Computed values

We ran r²SCAN on Cu₂F₉K₃Zn (space group P3̄m1) and found that its saturation magnetic polarisation Js is 0.12 T and its spin polarization ratio at the Fermi level is -100 %.
We ran r²SCAN+U on Br₉K₄Pu₂ (space group P3̄c1) and found that its saturation magnetic polarisation Js is 0.22 T.
We ran r²SCAN on Hf6Co23 (space group Fm-3m) and found that its saturation magnetic polarisation Js is 1.05 T and its spin polarization ratio at the Fermi level is -29 %. Experimentally, it has a saturation moment per atom of 0.523 μB (Th6Mn23 type).
When Pb₃Y₅ (space group P6₃/mcm) is calculated with r²SCAN, the saturation magnetic polarisation Js is 0.020 T and the spin polarization ratio at the Fermi level is 2 %.
When F₇FeNa₂Ni (space group Imma) is calculated with r²SCAN+U, the saturation magnetic polarisation Js is 0.25 T. In the lab, F7FeNa2Ni (Imma) shows a saturation moment per atom of 0.136 μB (weberite, 4.2 K).
When Heusler GeMnNi₂ is calculated with r²SCAN, the saturation magnetic polarisation Js is 1.06 T and the spin polarization ratio at the Fermi level is -21 %.
We ran r²SCAN+rVV10 on C₁₀H₁₀Br₂Cl₄CoN₂ (space group P1̄) and found that its saturation magnetic polarisation Js is 0.087 T.
We ran r²SCAN+U on Cr₃MgO₁₂Y₄ (space group P1̄) and found that its saturation magnetic polarisation Js is 0.11 T.
When FePd2Pt (space group P4/mmm) is calculated with r²SCAN, the saturation magnetic polarisation Js is 0.92 T and the spin polarization ratio at the Fermi level is -41 %.
We ran r²SCAN+rVV10 on CuTi2Te4 (space group Fd-3m) and found that its saturation magnetic polarisation Js is 0.068 T and its spin polarization ratio at the Fermi level is 84 %.
We ran r²SCAN+rVV10 on Cl₈Np₂Sn (space group C2/m) and found that its saturation magnetic polarisation Js is 0.32 T.
When AgTe₈V₄ (space group F4̄3m) is calculated with r²SCAN+rVV10, the saturation magnetic polarisation Js is 0.24 T and the spin polarization ratio at the Fermi level is -61 %.